DFT results

| compound | space group | system | method | remark | base-10 logarithm of the mass-action constant for pair formation at 100 °C (dilute solution, concentrations per host atom) | base-10 logarithm of the mass-action constant for pair formation at 400 °C (dilute solution, concentrations per host atom) |
|---|---|---|---|---|---|---|
| Cu | Fm-3m | F-N pair (F on Cu's site and interstitial N), 108-site supercell | r2SCAN meta-GGA | not checked against measurements; only an order of magnitude, with no vibrational entropy | 4.5 | 2.7 |